{"compound": "Pb2Sn2Te2SSe", "space_group": "Cm, #8", "method": "WC", "remark": "doubtful: it includes the strain energy of another functional's geometry", "formation energy referenced to the Cm phases of Pb2Sn2S3Se and Pb2Sn2Te3Se [meV per atom]": 23.72}